First-principles data

- triclinic Ga3OCl4 in No. 2, element: O: BSE on r2SCAN depth of the O K edge's first peak under the conduction band by the Bethe-Salpeter equation 0.9 eV, linear dichroism of the O K edge 5.34 Mb
- orthorhombic Be2NOF5 in No. 19, element: O: BSE on r2SCAN depth of the O K edge's first peak under the conduction band by the Bethe-Salpeter equation 7.8 eV, linear dichroism of the O K edge 9.99 Mb
- monoclinic Ca2Hf2OF12 in No. 8, element: O: BSE on r2SCAN depth of the O K edge's first peak under the conduction band by the Bethe-Salpeter equation 8.7 eV, linear dichroism of the O K edge 23.20 Mb
- K8Hf4(O2)F22 in P-1, element: O: BSE on r2SCAN depth of the O K edge's first peak under the conduction band by the Bethe-Salpeter equation 6.6 eV, linear dichroism of the O K edge 17.96 Mb